First-principles data

We ran HSE on the Cd_{Ga} defect (site 5 of 7) in monoclinic ordered Ga₀.₈₇₅Al₀.₁₂₅Sb (Cm) (sublattice concentration 1/21) (remark: doubtful: it includes the strain energy of another functional's geometry) and found that its ΔE_sub is 0.9 eV.
When the S_{O} defect in rhombohedral lithium metaniobate (R3c) (sublattice concentration 1/24) is calculated with HSE (remark: doubtful: the cell isn't fully relaxed), the ΔE_sub is 4.1 eV.
When the Sb_{P} defect in rhombohedral Rh₄SiP (R-3m) (sublattice concentration 1/4) is calculated with BEEF-vdW, the ΔE_sub is 1.9 eV.
When the Cr_{W} defect (next to 6 S) in hexagonal ordered W₀.₅Mo₀.₅SSe (P-6m2) (sublattice concentration 1/6) is calculated with HSE (remark: doubtful: it includes the strain energy of another functional's geometry), the ΔE_sub is 2.0 eV.
We ran HSE on the Cd_{Pd} defect in MnP-type palladium monosilicide (Pnma) (sublattice concentration 1/16) (remark: doubtful: it includes the strain energy of another functional's geometry) and found that its ΔE_sub is 3.1 eV.
When the N_{O} defect (site 1 of 3) in double perovskite MgLa₂HfO₆ (sublattice concentration 1/24) is calculated with HSE, the ΔE_sub is 5.6 eV.
When substitutional Al on the Bi site (next to 3 S) in sulphotsumoite (Bi3Te2S) (substituted fraction x = 1/18) is calculated with LDA (remark: doubtful: it includes the strain energy of another functional's geometry), the ΔE_sub is -0.5 eV.
We ran HSE on V substituting for Nb (14-fold site) in Nb6CP2 (C2/m) (1 in 18) (remark: doubtful: it includes the strain energy of another functional's geometry) and found that its ΔE_sub is 0.6 eV.
We ran optB88-vdW on Na substituting for Li in LiCd2GaSe4 (I-4) (1 in 4) (remark: doubtful: it includes the strain energy of another functional's geometry) and found that its ΔE_sub is 0.7 eV.
When the Ge_{In} defect in rhombohedral TlCu₂InCl₆ (R-3) (sublattice concentration 1/4) is calculated with r²SCAN, the ΔE_sub is 2.1 eV.
When the Al_{Ge} defect (site 1 of 3) in monoclinic Ti₃Nb₃Ge₄ (C2) (sublattice concentration 1/12) is calculated with HSE, the ΔE_sub is 0.8 eV.
We ran HSE on the As_{Te} defect (site 2 of 5) in triclinic ordered PbSn₄Se₂.₅Te₂.₅ (P1) (sublattice concentration 1/10) and found that its ΔE_sub is 0.5 eV.